| compound | space group | case | theory | result |
|---|---|---|---|---|
| Sc3CoIn2 | P4/mmm | neutral In vacancy, 24-atom cell | PBEsol+DMFT | largest lasting moment of a d shell in the paramagnet 0.654 μB; largest instantaneous moment of a d shell 1.557 μB |
| Cs2PdBi2 | Cmcm | (010) surface, 15.1 Å film | PBEsol+DMFT | largest lasting moment of a d shell in the paramagnet 0.000 μB; largest instantaneous moment of a d shell 0.605 μB |
| monoclinic V<sub>3</sub>BaO<sub>8</sub> | P2<sub>1</sub>/m, #11 | point defect Ga<sub>V</sub> (site 3 of 3), 1 of 12 replaced | PBEsol+DMFT | largest lasting moment of a d shell in the paramagnet 0.926 μB; largest instantaneous moment of a d shell 1.609 μB |
| orthorhombic SnZnMnSe<sub>4</sub> | Imma, #74 | - | PBEsol+DMFT | largest lasting moment of a d shell in the paramagnet 4.460 μB; largest instantaneous moment of a d shell 4.506 μB |
| monoclinic Nb<sub>2</sub>LuLaO<sub>8</sub> | P2, #3 | point defect Cl<sub>O</sub> (site 1 of 4), 1 of 16 replaced | PBEsol+DMFT | largest lasting moment of a d shell in the paramagnet 0.877 μB; largest instantaneous moment of a d shell 1.534 μB |
| tetragonal PdPt<sub>6</sub>Mo | P4/mmm, #123 | point defect Cu<sub>Pt</sub> (next to 4 Pd and 8 Pt), 1 of 24 replaced | PBEsol+DMFT | largest lasting moment of a d shell in the paramagnet 0.262 μB; largest instantaneous moment of a d shell 1.811 μB |
| rhombohedral VTi<sub>3</sub>Hf<sub>3</sub>N<sub>7</sub> | R3m, #160 | point defect Mo<sub>Hf</sub> (site 1 of 3), doped with 11.1% molybdenum | PBEsol+DMFT | largest lasting moment of a d shell in the paramagnet 0.762 μB; largest instantaneous moment of a d shell 1.921 μB |
| trigonal TiSi<sub>2</sub>NbC<sub>4</sub> | P3m1, #156 | - | PBEsol+DMFT | largest lasting moment of a d shell in the paramagnet 0.106 μB; largest instantaneous moment of a d shell 1.627 μB |
| monoclinic TiAsS<sub>4</sub> | P2/m, #10 | isolated sheet, layer count 1 | PBEsol+DMFT | largest lasting moment of a d shell in the paramagnet 0.103 μB; largest instantaneous moment of a d shell 1.447 μB; mass enhancement of the quasiparticles 1.050 |
| tetragonal Al<sub>4</sub>Ru<sub>3</sub>Pt | P4/mmm, #123 | - | PBEsol+DMFT | largest lasting moment of a d shell in the paramagnet 0.135 μB; largest instantaneous moment of a d shell 1.383 μB; mass enhancement of the quasiparticles 1.149 |
| orthorhombic CoFe<sub>14</sub>Si | Cmmm, #65 | - | PBEsol+DMFT | largest lasting moment of a d shell in the paramagnet 2.048 μB; largest instantaneous moment of a d shell 2.477 μB |
| cubic AlCo<sub>2</sub>Mn | Fm-3m, #225 | - | PBEsol+DMFT | largest lasting moment of a d shell in the paramagnet 3.186 μB; largest instantaneous moment of a d shell 3.419 μB |
| orthorhombic MnYSi | Pnma, #62 | - | PBEsol+DMFT | largest lasting moment of a d shell in the paramagnet 3.240 μB; largest instantaneous moment of a d shell 3.457 μB |
| rhombohedral CoRh<sub>4</sub>(10-11) surface | R-3m, #166 | film 9.2 angstroms in thickness | PBEsol+DMFT | largest lasting moment of a d shell in the paramagnet 1.107 μB; largest instantaneous moment of a d shell 1.770 μB; mass enhancement of the quasiparticles 1.786 |
| rhombohedral Fe<sub>2</sub>BiLaO<sub>6</sub> | R32, #155 | - | PBEsol+DMFT | largest lasting moment of a d shell in the paramagnet 4.652 μB; largest instantaneous moment of a d shell 4.684 μB |
| triclinic Ga<sub>11</sub>NbSe<sub>18</sub> | P1, #1 | - | PBEsol+DMFT | largest lasting moment of a d shell in the paramagnet 1.757 μB; largest instantaneous moment of a d shell 2.192 μB |
| orthorhombic VMo<sub>2</sub>WTe<sub>8</sub> | Pmm2, #25 | point defect Cl<sub>Te</sub> (site 3 of 4), 1 of 16 replaced | PBEsol+DMFT | largest lasting moment of a d shell in the paramagnet 0.572 μB; largest instantaneous moment of a d shell 2.053 μB |
| trigonal TlRuTeO<sub>6</sub> | P312, #149 | - | PBEsol+DMFT | largest lasting moment of a d shell in the paramagnet 0.903 μB; largest instantaneous moment of a d shell 1.671 μB |
| hexagonal AlFe<sub>3</sub>(0001) surface | P6<sub>3</sub>/mmc, #194 | film 10.3 angstroms in thickness | PBEsol+DMFT | largest lasting moment of a d shell in the paramagnet 2.013 μB; largest instantaneous moment of a d shell 2.463 μB |
| cubic Co<sub>4</sub>FeTa | F-43m, #216 | neutral point defect v<sub>Ta</sub>, supercell size: 24 atoms | PBEsol+DMFT | largest lasting moment of a d shell in the paramagnet 2.532 μB; largest instantaneous moment of a d shell 2.756 μB |
| tetragonal Pd<sub>5</sub>MnAs | P4/mmm, #123 | point defect Pb<sub>As</sub>, 1 of 4 replaced | PBEsol+DMFT | largest lasting moment of a d shell in the paramagnet 4.236 μB; largest instantaneous moment of a d shell 4.302 μB |
| cubic Rh | Fm-3m, #225 | substitutional vanadium, doped with 12.5% vanadium | PBEsol+DMFT | largest lasting moment of a d shell in the paramagnet 0.338 μB; largest instantaneous moment of a d shell 1.918 μB |
| monoclinic V<sub>2</sub>Mo<sub>2</sub>Se<sub>7</sub>Te | Cm, #8 | neutral point defect Va<sub>Se</sub> (site 6 of 7), supercell size: 24 atoms | PBEsol+DMFT | largest lasting moment of a d shell in the paramagnet 0.452 μB; largest instantaneous moment of a d shell 1.950 μB |
| triclinic Pd<sub>3</sub>VHfTe<sub>10</sub> | P1, #1 | neutral point defect Va<sub>Te</sub> (site 5 of 10), supercell size: 30 atoms | PBEsol+DMFT | largest lasting moment of a d shell in the paramagnet 1.010 μB; largest instantaneous moment of a d shell 2.114 μB |
| cubic InIrFeTi | F-43m, #216 | - | PBEsol+DMFT | largest lasting moment of a d shell in the paramagnet 0.331 μB; largest instantaneous moment of a d shell 1.773 μB |
| NbV2Ga2 | C2/m | - | PBEsol+DMFT | largest lasting moment of a d shell in the paramagnet 0.213 μB; largest instantaneous moment of a d shell 1.905 μB; mass enhancement of the quasiparticles 1.264 |
| tetragonal Ni<sub>4</sub>GdAs<sub>2</sub> | P4<sub>2</sub>/mnm, #136 | - | PBEsol+DMFT | largest lasting moment of a d shell in the paramagnet 0.098 μB; largest instantaneous moment of a d shell 1.002 μB; mass enhancement of the quasiparticles 1.435 |
| HfNb11 | Cmmm | - | PBEsol+DMFT | largest lasting moment of a d shell in the paramagnet 0.162 μB; largest instantaneous moment of a d shell 1.752 μB; mass enhancement of the quasiparticles 1.114 |
| monoclinic Rh<sub>6</sub>IrFe<sub>2</sub>(001) surface | C2/m, #12 | film 12.9 angstroms in thickness | PBEsol+DMFT | largest lasting moment of a d shell in the paramagnet 2.795 μB; largest instantaneous moment of a d shell 2.982 μB |
| RhCoP | P4/nmm | - | PBEsol+DMFT | largest lasting moment of a d shell in the paramagnet 0.184 μB; largest instantaneous moment of a d shell 1.378 μB; mass enhancement of the quasiparticles 1.306 |
| monoclinic MnNaSi<sub>2</sub>O<sub>6</sub> | C2/c, #15 | neutral point defect v<sub>Na</sub>, supercell size: 40 atoms | PBEsol+DMFT | largest lasting moment of a d shell in the paramagnet 3.910 μB; largest instantaneous moment of a d shell 3.986 μB |
| Fe3Pt5Ni2 | P2/m | - | PBEsol+DMFT | largest lasting moment of a d shell in the paramagnet 2.765 μB; largest instantaneous moment of a d shell 2.945 μB |